First-principles data

| formula | system | theory | remark | energy below the CB edge at which the formation energies of the most stable +1 site and the most stable -1 site cross (hydride only for charge -1) [eV] | (+1/-1) charge transition level below the conduction band minimum, between the most stable site of each charge state [eV] |
|---|---|---|---|---|---|
| H interstitial in amorphous InGaZnO4 (cooling rate 270 K/ps) | 168-atom supercell, sample 1 | r2SCAN meta-GGA | a learned potential made the glass; not checked against measurements; the RPA puts such levels lower in energy | -0.88 | -0.74 |